Computed values

When an F atom (bonded to Xe, and to Hf of the surface) of intact adsorbed XeF2 on HfO2(001) (monoclinic, clean surface) (coverage 0.95 per nm²) is calculated with r2SCAN on r2SCAN+rVV10 geometries (remark: the surface is metastable, as it has a lower form; at best metastable, as a reacted form is lower; less sure, as electrons probably drifted into a level that the hole pulls down), the F Bader charge (core-hole state, incl. hole charge) is -0.02 e and the core-hole-induced increase in the adsorbate's Bader electron count (overestimates CT) is 0.25.